Computed values

Gd2CI in P63/mmc was studied in r²SCAN, where its bulk modulus B_0 equals 67 GPa. Within r2SCAN+rVV10, NaNb(AsO4)2 in C2/m, no. 12 is found to have a bulk modulus B_0 of 46 GPa. Within r²SCAN, Cs2CaOsH6 in Fm-3m is found to have a bulk modulus B_0 of 42 GPa. Within r2SCAN+rVV10, RbBeP in Cmce, no. 64 is found to have a bulk modulus B_0 of 39 GPa. Pb2O3 in Pmn2_1, no. 31 was studied in r2SCAN+rVV10, where its bulk modulus B_0 equals 35 GPa. Within r²SCAN, VRhPd2 in P4/mmm is found to have a bulk modulus B_0 of 207 GPa. Within r²SCAN, Cu2Sb in P4/nmm is found to have a bulk modulus B_0 of 102 GPa. NaLaSe2 in R-3m was studied in r²SCAN, where its bulk modulus B_0 equals 36 GPa. Mo3Ru4Pd in P-6m2, no. 187 was studied in r²SCAN, where its bulk modulus B_0 equals 285 GPa. Within r²SCAN, GdMgIr4 in F-43m, no. 216 is found to have a bulk modulus B_0 of 209 GPa. Th2O2NH in P-4m2, no. 115 was studied in r²SCAN, where its bulk modulus B_0 equals 160 GPa. ScRh6GeP3 in P-6, no. 174 was studied in r²SCAN, where its bulk modulus B_0 equals 177 GPa. Pr2Mo2Si4C in Cmmm, no. 65 was studied in PBE, where its bulk modulus B_0 equals 135 GPa. Within r²SCAN, VCo2B4 in P42/mmc is found to have a bulk modulus B_0 of 311 GPa. Within r²SCAN, YNi4Si in Cmmm, no. 65 is found to have a bulk modulus B_0 of 169 GPa. Within r2SCAN+rVV10, Tl3GeTe3 in R-3, no. 148 is found to have a bulk modulus B_0 of 19 GPa.